| Compound | Symmetry | Case | Theory | Remark | Result |
|---|---|---|---|---|---|
| gallium monoarsenide | - | Ru_Ga | HSE06 hybrid DFT | unreliable, as a larger cell changes the relaxation energy greatly | mean phonon energy ħω for electron capture at q = +1 21 meV |
| zinc-blende GeSi | - | Nb_Si | HSE06 hybrid DFT | unreliable, as a larger cell changes the relaxation energy greatly | mean phonon energy ħω for electron capture at q = 0 18 meV |
| 2H-WSe2 | P63/mmc | La on W's site | DD-RSH-CAM | the carriers may be the host's own; not converged with the cell's size; unreliable, as a larger cell changes the relaxation energy greatly; this method missed its lab check on levels | mean phonon energy ħω for electron capture at q = 0 19 meV |
| wurtzite cadmium(II) selenide | - | Ti_Cd | DD-RSH-CAM | unreliable, as a larger cell changes the relaxation energy greatly; this method missed its lab check on levels | mean phonon energy ħω for hole capture at q = 0 23 meV |
| AlSb | F-43m | Ni on Al's site | HSE06 hybrid DFT | may be too deep; unreliable, as a larger cell changes the relaxation energy greatly; this method missed its lab check on levels | mean phonon energy ħω for hole capture at q = -2 26 meV |
| zinc-blende boron monophosphide | - | Zr_B | DD-RSH-CAM | unreliable, as a larger cell changes the relaxation energy greatly; this method missed its lab check on levels | mean phonon energy ħω for hole capture at q = 0 24 meV |
| germanium | - | Sr_Ge | r2SCAN with HSE06 band edges | an unsure finite-size correction; not converged with the cell's size; a charge may not be stable; unreliable, as a larger cell changes the relaxation energy greatly; this method missed its lab check on levels | mean phonon energy ħω for hole capture at q = -2 13 meV |
| t-tellurium | - | C_Te | DD-RSH-CAM | an unsure finite-size correction; a charge may not be stable; unreliable, as a larger cell changes the relaxation energy greatly; this method missed its lab check on levels | mean phonon energy ħω for hole capture at q = -2 17 meV |
| tetragonal tin(II) oxide | - | Si_Sn | HSE06 hybrid DFT | an unsure finite-size correction; a less sure level; a charge may not be stable; unreliable, as a larger cell changes the relaxation energy greatly; this method missed its lab check on levels | mean phonon energy ħω for hole capture at q = +1 27 meV |
| diamond cubic Si | Fd-3m | Rh on Si's site | DD-RSH-CAM | unreliable, as a larger cell changes the relaxation energy greatly | mean phonon energy ħω for hole capture at q = 0 35 meV |
| zinc-blende InP | F-43m | Rh on In's site | HSE06 hybrid DFT | unreliable, as a larger cell changes the relaxation energy greatly | mean phonon energy ħω for electron capture at q = +1 24 meV |
| tetragonal GeSi₃ | P4̄m2 | F_Ge, an ordered alloy | r2SCAN with HSE06 band edges | unreliable, as a larger cell changes the relaxation energy greatly; this method missed its lab check on levels | mean phonon energy ħω for electron capture at q = +1 36 meV |